Calculated properties

- In3Ga3Te5Se in Pm: DFT (PBE) ρ_calc 6.320 g cm⁻³, mean distance to the closest neighbouring atom 2.950 Å, a 7.343 Å, cell length b 4.364 Å, c 10.42 Å, angle between the a and c axes of the conventional cell 90.64 deg
- sodium lithium chloride (NaLiCl2) in R-3m, (11-20) surface plane, 5.6 Å thick: HSE06@PBE VBM depth below vacuum 7.19 eV
- hafnium cobalt nickel silicide (HfCoNiSi2) in C2/m, neutral vacancy on the nickel sublattice, 30-atom host supercell: DFT (PBEsol) mean outward NN displacement Δr around the defect -0.231 Å, maximum host-atom displacement 0.259 Å
- Ti2CS MAX phase: DFT (PBEsol) DOS within ~0.2 eV of EF 0.236 states/eV per atom
- PtAu3Ag intermetallic in P1: DFT (PBEsol) ΔHf -0.01 eV/atom
- cadmium zinc oxide (CdZnO2) in Pmn21: HSE03 theoretical direct gap Eg,dir 1.407 eV
- gallium phosphide, (110) surface plane, 11.7 Å thick: DFT (PBE) theoretical direct gap Eg,dir 1.758 eV [lab value: bulk GaP (zincblende, F-43m): smallest direct gap = 2.78 eV (300 K)]
- indium aluminum gallium oxide (In4Al3GaO12) in R3: DFT (PBE) ρ_calc 6.005 g cm⁻³, mean distance to the closest neighbouring atom 1.992 Å, a 5.265 Å, c 27.71 Å, Al–neighbour distance averaged over the 6 closest atoms 1.973 Å, Ga–neighbour distance averaged over the 6 closest atoms 2.053 Å
- Zr2Ga intermetallic in I4/mcm, neutral interstitial oxygen atom, 24-atom host supercell: DFT (PBE) DOS within ~0.4 eV of EF 0.858 states/eV per atom
- Mg3Zn4S6Se in P1, neutral Mg vacancy (site 2 of 3), 28-atom cell: DFT (PBEsol) mean outward NN displacement Δr around the defect -0.074 Å, maximum host-atom displacement 0.115 Å
- tantalum trialuminide, (100) slab, with a thickness of about 8 Å: DFT (r2SCAN) electron work function 4.41 eV
- rubidium zinc nickel chloride (Rb2ZnNiCl6) in P-3: DFT (PBEsol) maximum atom-resolved spin moment 1.417 μB
- scandium nickel silicide (ScNi2Si2) in I4/mmm, neutral vacancy on the nickel sublattice, 25-atom host supercell: DFT (PBE) (remark: doubtful: the average over energy may be far from the value at the Fermi level itself, and can even change the other way) DOS within ~0.4 eV of EF 0.613 states/eV per atom
- Nb2As3P in Cm, (010) surface, 8.3 Å film: optB86b-vdW (remark: doubtful) electron work function 4.67 eV
- Al8Se7S in Pm, antimony replacing selenium (site 5 of 7), substituted fraction x = 1/14: MACE-MPA-0+D3(BJ) (machine-learned potential) ΔE_sub 2.33 eV
- MgSc2V2Cd intermetallic in Cmmm, (100) surface plane, 5.7 Å thick: DFT (PBEsol) DOS within ~0.2 eV of EF 1.115 states/eV per atom